We ran r2SCAN+rVV10 on the reaction Al-O + H2O → Al-OH + H-O of one molecule with one Al-O bond in LaAlO$_{3}$ in non-crystalline form (at one 1.71 Å bond picked for a low transition state, with the attacked Al bonded to 4 O, and the leaving O to 1 Al and 2 La at angles of 128° and 130° to the bond, with the molecule beside it, before it reacts) (remark: a learned potential made the glass; other bonds change too) and found that its partial charge of the attacked aluminum from Bader analysis is 2.46 e, its Bader charge q(O) of the leaving atom is -1.59 e, its q$_{Bader}$(O of the molecule) is -1.38 e and its net Bader charge on the transferring H is 0.66 e.